Simulation summary

| Crystal | System | Method | N↑ − N↓ summed over all Nb atoms [electrons] | N↑ − N↓ summed over all Si atoms [electrons] |
|---|---|---|---|---|
| elemental silicon (Si) | Nb_Si, charge 0, spin 1/2, about D2d symmetry | PBEsol on HSE06 geometries | 0.67 | 0.33 |